Within PBEsol, harmonic, AlB2-type ScB₂ (P6/mmm) is found to have a minimum PBEsol ω_opt at Γ (< 0 if imaginary) of 427 1/cm, a GGA-PBEsol frequency of the top Gamma-point phonon excluding the LO shift of 780 1/cm, a PBEsol frequency of the softest cell-doubling mode (negative values denote imaginary modes) of 265 1/cm, a most negative imaginary-mode wavenumber calculated with the PBEsol functional (0 if none) of 0 1/cm, a maximum phonon frequency (PBEsol) of 803 1/cm and a PBEsol mean phonon frequency ⟨ω⟩ of 492 1/cm.